Calculated properties

HISS gives a V_O filled by one H in amorphous In-Ga-O, In:Ga = 3:1 (mean across sites, E_F at CBM, reservoirs ½O₂ and ½H₂) (remark: a learned potential made the glass; not checked against measurements; some of its traps are shallow in r2SCAN, and may ionise in a larger cell) a formation energy (charge -1) of 4.93 eV.
RPBE//rev-vdW-DF2 predicts that AlCpI adsorbed on Al-terminated θ-CuAl2(001) (remark: the same calculation in rev-vdW-DF2 missed its lab check) has a formation energy (against Al(s), CH4(g), HI(g) and H2(g)) of 5.01 eV.
RPBE//rev-vdW-DF2 gives CH₂CHC on the mixed aluminum/scandium-terminated Al₃Sc (111) surface (remark: the same calculation in rev-vdW-DF2 missed its lab check) a formation energy (against CH4(g) and H2(g)) of 4.35 eV.
HISS predicts that O interstitial in amorphous In-Ga-O (In:Ga = 1:1) (at a site where it rests at charge 0 as a peroxide ion, with O bonded to Ga at 1.92 Å, In at 2.27 Å, and O bonded to Ga at 1.91 Å, Ga at 2.05 Å, Fermi level at the conduction band minimum, against ½O2) (remark: a learned potential made the glass; not checked against measurements, and a related check on crystals missed; one site in one model) has a formation energy (charge 0) of 0.74 eV and a formation energy (charge -2) of -1.39 eV.